Calculated properties

PBE predicts that La₂YLuO₆ (P3m1) (+1% uniaxial strain along [0001], other dimensions held) has a me* of 1.09 m₀.

mBJ gives Sn₄S₂TeSe (Pm) (+1.2% biaxial strain in the (001) plane) (remark: doubtful: the k-points may have missed a band edge, or a crossing of bands) a me* of 0.38 m₀.

PBE gives SnSiO₄ (C222₁) a me* of 0.58 m₀.

PBE gives Y2C2N4O (C2/c) (-0.5% biaxial strain in the (001) plane) (remark: doubtful) a me* of 1.73 m₀.

GLLB-SC predicts that a freestanding sheet of ZrPtSSe₃ has a me* of 0.52 m₀.

WC gives Al₃P₂As (P3m1) a me* of 0.31 m₀.

optB88-vdW gives PbSnI₄ (R3̄m) (+1% biaxial strain in the (0001) plane) a me* of 0.37 m₀.

r²SCAN+D3(BJ) predicts that ZnGeCl₆ (R3̄) has a me* of 0.58 m₀.